Computed values

Within r2SCAN+rVV10 with HSE06 band edges, tetragonal CuAlSe2(110) deposited on cubic ZnSe(110) is found to have a VBO (CuAlSe2 − ZnSe) of 0.366 eV and a CBO (CuAlSe2 − ZnSe) of 0.334 eV.
orthorhombic Sr2SnS4(100) deposited on cubic InP(110) was studied in r2SCAN+rVV10 with HSE06 band edges, where its VBO (Sr2SnS4 − InP) equals -1.58 eV and its CBO (Sr2SnS4 − InP) equals 0.622 eV.
Within r2SCAN+rVV10, rhombohedral SrZrN2(10-14) covered by rhombohedral Ni3S2(01-12), lattice match 2 (remark: this method failed a lab check: work of separation) is found to have a work per unit area to separate the interface into two free surfaces of 1.82 J/m2.
cubic Ge(100) deposited on tetragonal SrS2(112) was studied in r2SCAN+rVV10 with HSE06 band edges, where its VBO (Ge − SrS2) equals 1.37 eV and its CBO (Ge − SrS2) equals -0.337 eV.